We ran r²SCAN+rVV10 on rearranged bare monoclinic ZrO$_2$(001) after adsorption of 5.6 HF/nm² (surface unit cell of 1.07 nm²) (remark: a rebuilt layer, which a real surface needn't reach; from a provisional projection) and found that its pre-modification mean ICOHP of the back bonds to Zr that survive, at surface O that becomes bonded to 1 added H is -6.71 eV and its final-state average ICOHP of the unbroken back bonds to Zr of surface O atoms having 1 added H neighbours is -3.89 eV.